Q: What does MACE-MPA-0+D3(BJ) (machine-learned potential) give for Hf2SnS2Se4 (space group P3m1) (+2% uniaxial strain along [11-20])?
A: The strain-induced change in total energy is 3.069 meV atom⁻¹ and the stress along the uniaxial loading direction (positive for tension) is 2.043 GPa.

Q: What does PBEsol give for ordered Ga0.2Al0.8P (space group No. 82) (-1.6% biaxial strain in the (001) plane)?
A: The strain-induced change in total energy is 4.409 meV atom⁻¹ and the mean in-plane stress (negative in compression) is -2.164 GPa.

Q: What does GFN1-xTB (tight binding) give for moissanite-6H (SiC) (-0.5% biaxial strain in the (10-10) plane)?
A: The strain-induced change in total energy is 0.807 meV atom⁻¹ and the mean in-plane stress (negative in compression) is -2.297 GPa.

Task: estimate the PBEsol result for CaAl2C2 (space group No. 164) (-3.6% biaxial strain in the (0001) plane, other dimensions held).
Answer: strain-induced change in total energy 43.05 meV atom⁻¹ and mean in-plane stress (negative in compression) -16.05 GPa

Task: estimate the r2SCAN result for monoclinic Cu2GeS3 (space group Cc) (+1.5% biaxial strain in the (010) plane, other dimensions held).
Answer: strain-induced change in total energy 4.736 meV atom⁻¹ and mean in-plane stress (negative in compression) 2.671 GPa

Q: What does PBEsol give for chalcopyrite AgInTe2 (-1.6% biaxial strain in the (100) plane)?
A: The strain-induced change in total energy is 2.270 meV atom⁻¹ and the mean in-plane stress (negative in compression) is -0.694 GPa.

Q: What does HSE06 give for AgInSe2 (space group No. 166) (+0.75% biaxial strain in the (11-20) plane)?
A: The strain-induced change in total energy is 0.792 meV atom⁻¹ and the mean in-plane stress (negative in compression) is 0.758 GPa.

Q: What does PBEsol give for Cs2HfBr5I (space group No. 107) (-2% uniaxial strain along [110])?
A: The strain-induced change in total energy is 0.530 meV atom⁻¹ and the stress along the uniaxial loading direction (positive for tension) is -0.228 GPa.

Task: estimate the r2SCAN+SOC result for CsMg4PAs2 (space group No. 123) (+2% biaxial strain in the (100) plane, other dimensions held).
Answer: strain-induced change in total energy 4.822 meV atom⁻¹ and mean in-plane stress (negative in compression) 1.400 GPa

Q: What does PBEsol+D3(BJ) give for RbMg4P2As (space group No. 123) (+1.2% uniaxial strain along [100])?
A: The strain-induced change in total energy is 1.019 meV atom⁻¹ and the stress along the uniaxial loading direction (positive for tension) is 1.071 GPa.

Task: estimate the SevenNet-0 (machine-learned potential) result for CuAl2-type FeGe2 (+2.4% biaxial strain in the (110) plane).
Answer: strain-induced change in total energy 3.190 meV atom⁻¹ and mean in-plane stress (negative in compression) 0.887 GPa

Q: What does PET-MAD-S 1.6 (machine-learned potential) give for B2 FeSi (+2% biaxial strain in the (111) plane)?
A: The strain-induced change in total energy is 11.88 meV atom⁻¹ and the mean in-plane stress (negative in compression) is 9.059 GPa.

Q: What does HSE06 give for Mn3ZnC (space group No. 221) (+2.4% biaxial strain in the (110) plane) (remark: doubtful)?
A: The strain-induced change in total energy is 11.82 meV atom⁻¹.

Q: What does r2SCAN give for NaLiSrSiO4 (space group No. 82) (-2% biaxial strain in the (001) plane)?
A: The strain-induced change in total energy is 4.617 meV atom⁻¹ and the mean in-plane stress (negative in compression) is -3.079 GPa.

Task: estimate the CHGNet 0.3.0 (machine-learned potential) result for zincblende GaN (-0.8% biaxial strain in the (001) plane).
Answer: strain-induced change in total energy 1.010 meV atom⁻¹ and mean in-plane stress (negative in compression) -1.540 GPa

Task: estimate the MACE-MPA-0 (machine-learned potential) result for Ta2GaC MAX phase (space group P63/mmc) (+2.4% uniaxial strain along [1-100]).
Answer: strain-induced change in total energy 6.731 meV atom⁻¹ and stress along the uniaxial loading direction (positive for tension) 6.242 GPa

Task: estimate the r2SCAN+D3(BJ)-ATM result for LiLa2AuO2Se2 (space group No. 115) (+2.4% biaxial strain in the (001) plane).
Answer: strain-induced change in total energy 8.892 meV atom⁻¹ and mean in-plane stress (negative in compression) 3.003 GPa

Q: What does PET-MAD-S 1.6 (machine-learned potential) give for V2AlC MAX phase (space group P63/mmc) (-3% uniaxial strain along [11-20], other dimensions held)?
A: The strain-induced change in total energy is 11.74 meV atom⁻¹ and the stress along the uniaxial loading direction (positive for tension) is -11.00 GPa.

Q: What does r2SCAN+D4 give for CuBC4N4 (space group No. 215) (-2.4% biaxial strain in the (001) plane, other dimensions held)?
A: The strain-induced change in total energy is 8.540 meV atom⁻¹ and the mean in-plane stress (negative in compression) is -3.891 GPa.

Q: What does AM05 give for Na2PbSnCl6 (space group No. 146) (-1% uniaxial strain along [0001])?
A: The strain-induced change in total energy is 0.189 meV atom⁻¹ and the stress along the uniaxial loading direction (positive for tension) is -0.143 GPa.

Task: estimate the r2SCAN result for AgCu2PS4 (space group No. 31) (+0.8% biaxial strain in the (001) plane).
Answer: strain-induced change in total energy 1.003 meV atom⁻¹ and mean in-plane stress (negative in compression) 1.076 GPa

Task: estimate the r2SCAN result for CsRbAl2S4 (space group C2) (-2% uniaxial strain along [010]).
Answer: strain-induced change in total energy 0.779 meV atom⁻¹ and stress along the uniaxial loading direction (positive for tension) -0.415 GPa

Q: What does rVV10 give for Ag2WS4 (space group I-42m) (+2% uniaxial strain along [100])?
A: The strain-induced change in total energy is 1.781 meV atom⁻¹ and the stress along the uniaxial loading direction (positive for tension) is 1.133 GPa.

Q: What does PBEsol give for AlB2N2P (space group I-4m2) (+3% uniaxial strain along [001])?
A: The strain-induced change in total energy is 8.520 meV atom⁻¹ and the stress along the uniaxial loading direction (positive for tension) is 10.04 GPa.